First-principles data

gallium mononitride, Sn–Ca defect pair (Sn_Ga–Ca_Ga), charge +1, spin 1/2, about C1 symmetry, nucleus: N with 3 Ga at 1.95 to 1.99 Å and 1 Ca at 2.24 Å, with the most spin by r2SCAN on HSE06 geometries => quadrupole coupling eQVzz/h of ¹⁴N 2.67 MHz, net spin on the atom (in its Voronoi cell) 0.636 electrons
aluminium nitride, vacancy–Ge defect pair (V_Al–Ge_Al), charge 0, spin 1, about C1 symmetry, nucleus: N with 3 Al at 1.87 to 1.88 Å, with the most spin by r2SCAN on HSE06 geometries => quadrupole coupling eQVzz/h of ¹⁴N 5.02 MHz, net spin on the atom (in its Voronoi cell) 0.763 electrons
h-boron nitride, B vacancy, at the measured lattice, charge 0, spin 1/2, about C2v symmetry, nucleus: N with 3 B at 1.44 to 1.45 Å, 2.38 Å from the atom with the most spin, mean of 4 alike by HSE06 (remark: may be spin-contaminated; the sign means little, as η is near 1) => quadrupole coupling eQVzz/h of ¹⁴N -0.36 MHz, field-gradient asymmetry η 0.98